Calculated properties

With rigid-ion Morse (force field), we obtain for ZrSnSi2O8 (space group I-4) (-3% biaxial strain in the (001) plane) a strain energy of 34.26 meV per atom and a ⟨σ∥⟩ (tension positive) of -19.00 GPa.
With r²SCAN, we obtain for AgFe2SbTe4 (space group I-42m, no. 121) (remark: not the ground state) an elastic stiffness coefficient c13 of 21.90 GPa, an elastic stiffness coefficient c33 of 36.27 GPa, an elastic stiffness coefficient c44 of 11.73 GPa, a maximum local spin moment of 3.104 Bohr magnetons, a Poisson's ratio (Hill) of 0.325 and a longitudinal wave speed cL in a polycrystal of 2.756 km s⁻¹.
With r²SCAN, we obtain for SrCaInN (space group Cmcm, no. 63) an enthalpy of formation of -0.77 eV/atom.
With LDA, we obtain for CHCl3 (space group P63, no. 173) (external pressure of 3 GPa) an electron effective mass m* of 1.40 m_e.
With rVV10, we obtain for ordered Al0.5Ga0.5Te (space group Cm, no. 8) a volume of 31.9 Å^3/atom.
Calculations on AsSe (space group C2/c, no. 15) (external pressure of 4.5 GPa) with rev-vdW-DF2 yield an enthalpy relative to the Cmc21 phase of -84.25 meV per atom.
With r²SCAN, we obtain for Ta2Nb3Hg (space group Cmmm, no. 65) a bulk elastic modulus of 177 GPa.
Calculations on K2BaSiSe4 (space group I-42m, no. 121) with r²SCAN yield an electron effective mass m* of 0.31 m_e.
With PBEsol, we obtain for Co2Ni3 (space group Immm, no. 71) (remark: doubtful) a net magnetization of 1.05 Bohr magnetons per atom.
Calculations on PbCd2SeTe2 (space group P3m1, no. 156) with r²SCAN yield a theoretical bandgap of 1.10 eV.
Calculations on MgZr7 (space group Immm, no. 71) with PBEsol yield a volume of 22.4 Å^3/atom.
Calculations on NbPtSe3Te (space group Cm, no. 8) with r2SCAN+D3(BJ) yield an average distance from the Nb site to its 8 nearest neighbors of 2.762 Å.
Calculations on Cu3AgPb2S4Se2 (space group P1, no. 1) with PBEsol yield a DOS near EF (about ±0.4 eV) of 0.625 states/eV per atom.
Calculations on La6YSe8 (space group Fm-3m, no. 225) with PBEsol+U yield a DOS near EF (about ±0.4 eV) of 0.495 states/eV per atom.
Calculations on Li3PS4 (space group I-42m, no. 121) with PBEsol yield an elastic stiffness coefficient c33 of 39.67 GPa, an elastic stiffness coefficient c44 of 19.28 GPa, a Poisson's ratio (Hill) of 0.340, a longitudinal wave speed cL in a polycrystal of 5.139 km s⁻¹, a polycrystalline shear wave velocity of 2.533 km s⁻¹ and a Debye temperature from elastic wave velocities of 316.6 K.
Calculations on RuO4 (space group C2/c) with r2SCAN+rVV10 yield a volume of 14.2 Å^3/atom.
Calculations on Mg2Ni2Al (space group Immm, no. 71) with PBEsol yield a volume of 15.0 Å^3/atom.
Calculations on CrFeNi6 (space group P4/mmm, no. 123) with r²SCAN yield a DOS near EF (about ±0.2 eV) of 0.984 states/eV per atom, a spin polarisation in the vicinity of the Fermi level of 12.75 % and a maximum local spin moment of 3.169 Bohr magnetons.
With rMGGAC, we obtain for Bi2CN2O2 (space group P-3m1) an electron effective mass m* of 0.70 m_e.
Calculations on SrPbZn2Cl8 (space group I-4, no. 82) with PET-OMat-S (machine-learned potential) yield a lowest Γ-point phonon frequency excluding acoustic modes (imaginary reported as negative) of 41.30 cm-1.
With DD-r2SCANH, we obtain for LuGaCl6 (space group C2, no. 5) a theoretical bandgap of 6.66 eV.
Calculations on CaIrPb2 (space group Cmcm, no. 63) (under biaxial strain of +2% in the (001) plane, other dimensions fixed) with HSE06 yield a DOS near EF (about ±0.2 eV) of 0.411 states/eV per atom, a strain energy of 8.810 meV per atom and a ⟨σ∥⟩ (tension positive) of 2.797 GPa.
Calculations on C16H28N2S2Zn (space group C2) with HSE06+D3 yield a theoretical lowest direct bandgap of 3.244 eV.
With PBEsol, we obtain for Ti2CuAl3 (space group P63/mmc, no. 194) ([11-20]–[0001] shear strain: +2.4%) a net magnetization of 0.11 Bohr magnetons per atom.